Simulation summary

When Zr on Y's site in Y3InO6 (R-3) is calculated with DD-RSH-CAM, the transition level above valence band (+1/-1) is 5.67 eV and the transition level below conduction band (+1/-1) is 0.91 eV. We ran r2SCAN with HSE06 band edges on F on S's site in Zn2SeS (P3m1) (in the growth that favours it most) and found that its formation energy with Fermi level at valence band top (charge +1) is -0.19 eV and its formation energy with Fermi level at valence band top (charge -1) is 3.78 eV. We ran r²SCAN on a dilute solid solution of cobalt in Ir3Se8 (No. 148) (remark: it replaces Ir; with a chemical potential of -1.3 eV for the replaced atom) and found that its heat of solution from its element is -1.31 eV. We ran r2SCAN+rVV10 on a neutral missing S atom (v_{S}) in Ag2HgSnS4 (No. 121) (S-rich) and found that its unrelaxed formation energy is 2.47 eV and its change of net moment is 0.0 μB. We ran HSE06 on a missing Hg atom (v_{Hg}) in Hg2CdSe3 (No. 9) (site 4a at 0.0 0.08 0.0) (remark: further charges may be stable) and found that its transition level above valence band (+2/0) is 0.31 eV and its transition level below conduction band (+2/0) is 0.07 eV. We ran r2SCAN+rVV10 on rubidium cadmium tribromide(001) (No. 62) (top layer Br, then Cd) and found that its outer atoms move out from slab middle (Br) is -0.91 Å. We ran r²SCAN on Ba2La2Co4O11 (No. 47) and found that its volume is 13 Å³ per atom. We ran r2SCAN with HSE06 band edges on LaMg2NbN4 (No. 31) and found that its p type limit above valence band is 1.28 eV and its n type limit below conduction band is 0.38 eV. When an Al atom occupying a Hf lattice site complexed with a S atom occupying an O lattice site (Al_{Hf}–S_{O}) in monoclinic hafnium dioxide is calculated with HSE06 (remark: the host may rearrange around Al_Hf–S_O(+5); Al_Hf–S_O(+5) may not be converged; the host may rearrange around S_O(+6); S_O(+6) may not be converged; a level of Al_Hf–S_O may be missing), the binding energy (positive if they attract) (Al_Hf(-1) + S_O(+6) → Al_Hf–S_O(+5)) is 3.77 eV. We ran r2SCAN with HSE06 band edges on a Ge atom occupying a P lattice site (Ge_{P}) in alpha-zinc diphosphide (No. 96) (site 8b at 0.18 0.7 0.44) and found that its transition level above valence band (+1/0) is 0.35 eV, its transition level below conduction band (+1/0) is 1.80 eV, its transition level above valence band (0/-1) is 0.86 eV and its transition level below conduction band (0/-1) is 1.28 eV. When a S atom occupying a F lattice site (S_{F}) in perovskite potassium trifluoromagnesate (No. 221) is calculated with r2SCAN with HSE06 band edges (remark: further charges may be stable), the unpaired electrons (charge +3) is 0.00, the unpaired electrons (charge +2) is 1, the unpaired electrons (charge +1) is 2, the unpaired electrons (charge 0) is 1 and the unpaired electrons (charge -1) is 0.00. We ran r²SCAN on YMgIn(11-21) (No. 189) (top layer MgIn, then Y and, on the other side, top layer 2 In, then 2 Y) and found that its mean surface energy is 1.09 J/m² and its mean tensile surface stress averaged over directions is 0.6 N/m.